First-principles data

A Ni-for-Al substitution in wurtzite AlN (charge -1, spin 1, about Cs symmetry, nucleus: N with 3 Al at 1.83 to 1.86 Å and 1 Ni at 2.01 Å, 2.01 Å from the atom with the most spin, mean of 2 alike) was studied in PBEsol on HSE06 geometries, where its ¹⁴N isotropic hyperfine coupling constant equals 5.61 MHz, its axial part b of the ¹⁴N hyperfine interaction (A∥ = a$_{iso}$ + 2b) equals 2.56 MHz, its ¹⁴N quadrupole coupling constant e²qQ/h equals 0.99 MHz and its Voronoi spin population of the atom equals 0.114 electrons.